Computed values

β-Ga2O3, Te_O center, on O bonded to 3 Ga at 1.91 Å on average, magnetization 1 μB per cell at charge +1 and 0 μB per cell at charge 0
functional: HSE06 + one-dimensional multiphonon theory
remark: one charge is never the lowest (negative U); the host also self-traps holes; from an extrapolated curve; such values missed their lab check badly, and real capture can be far faster
hole capture cross section by direct multiphonon emission at 300 K for the defect in charge state 0: 8e-19 cm²
hole capture cross section by direct multiphonon emission at 150 K for the defect in charge state 0: 1.8e-19 cm²
hole capture cross section by direct multiphonon emission at 450 K for the defect in charge state 0: 3.4e-18 cm²
direct multiphonon hole capture coefficient at 300 K for the defect in charge state 0: 4.8e-12 cm³/s
activation energy of the hole capture cross section near 300 K for charge state 0: 0.08 eV

model SiOCH: methylated a-SiO2, 2.8 Si-CH3 nm⁻², 1.4 OH nm⁻², reaction O-H* + Ru(EtCp)2 → O-Ru(EtCp)* + EtCpH (Ru(EtCp)2 = bis(ethylcyclopentadienyl)ruthenium), 1.45 nm² periodic slab model
functional: HSE06-D3(BJ)//r²SCAN+rVV10
remark: r2SCAN+rVV10 missed its lab check on barriers; a higher saddle may lie on the way; one patch of a glass that a learned potential made; the slab may have a lower form
ΔE‡ (from the adsorbed state): 2.21 eV
transition-state energy referenced to the reactants at infinite separation: 1.24 eV

gas-phase dissociative ionization e⁻ + SiCl2(py) → SiCl(py)⁺ + Cl + 2 e⁻, py: pyridine
functional: r²SCAN-D4//ωB97X-D3(BJ)
remark: not checked against measurements
thermochemical onset at 0 K: 10.08 eV

TiSi (Pnma), Si vacancy
functional: r²SCAN + dilute-defect thermodynamics
remark: not checked against measurements
low-T effective defect formation energy, E_f^eff, for the on-stoichiometry crystal: 2.30 eV